Computed values

When rhombohedral Sn8Ca (space group R-3m, #166) is calculated with DFT (r2SCAN), the crystal density is 5.34 g/cm^3, the energy relative to competing phases is 39 meV/atom, the energy of cohesion is 3.27 eV/atom and the DOS at the Fermi level is 0.03 per eV per atom.

When orthorhombic Mg3Sr2O5 (space group Pmmm, #47) is calculated with DFT (r2SCAN), the crystal density is 4.28 g/cm^3, the energy relative to competing phases is 74 meV/atom and the energy of cohesion is 5.19 eV/atom.

We ran DFT (r2SCAN) on tetragonal Ni2WV (space group I-4m2, #119) and found that its crystal density is 11.56 g/cm^3, its energy relative to competing phases is 226 meV/atom, its energy of cohesion is 5.44 eV/atom and its DOS at the Fermi level is 0.51 per eV per atom.

When gamma-sodium aluminate is calculated with r2SCAN+rVV10, the crystal density is 2.77 g/cm^3, the energy relative to competing phases is 6 meV/atom and the energy of cohesion is 5.48 eV/atom. Measurements on NaAlO2 (β, Pna21) find a density of 2.693 g/cm³.

When tetragonal AlNaTe2 (space group I-42d, #122) is calculated with DFT (r2SCAN), the crystal density is 3.74 g/cm^3, the energy relative to competing phases is -6 meV/atom and the energy of cohesion is 3.14 eV/atom.

When rhombohedral ordered RuSe0.5S1.5 (space group R-3, #148) is calculated with r2SCAN+rVV10, the crystal density is 6.73 g/cm^3, the energy relative to competing phases is 45 meV/atom and the energy of cohesion is 4.87 eV/atom.

We ran r2SCAN+rVV10 on monoclinic InSbSe (space group Pm, #6) and found that its crystal density is 5.23 g/cm^3, its energy relative to competing phases is 29 meV/atom and its energy of cohesion is 3.12 eV/atom.

When PdTiO2 (space group Pmm2) is calculated with r2SCAN+U, the crystal density is 6.13 g/cm^3 and the energy relative to competing phases is 187 meV/atom.